a mean-field microkinetic model on r2SCAN+rVV10//rev-vdW-DF2 (worse than guessing on published processes) run on Rh(acac)3/O2 thermal ALD process for Rh on Rh(211), doses: 10 Pa for 2 s then 100 Pa for 10 s, with 5 s purges, acac: acetylacetonate (remark: this model missed its lab check; every site acts as a step edge in the model; the model has no sink for the precursor's carbon, so any that stays limits growth; crowding rests on a rough rule; saturation is unsure, as dense layers rebuild the surface; the slab's lower magnetic state isn't used; self-limited growth) finished: net Rh growth per cycle (200 °C) = 0.97 atoms/nm², net Rh growth per cycle (300 °C) = 1.7 atoms/nm², net Rh growth per cycle (400 °C) = 1.7 atoms/nm²